GAM predicts that Ga2AlB2P5 (R3m) (R3m site ordering, fraction of unlike pairs = 43%) (remark: doubtful: it includes the strain energy of another functional's geometry) has a relative energy taking the R3m atomic ordering with 14% unlike-species pairs as zero of 13.38 meV atom⁻¹.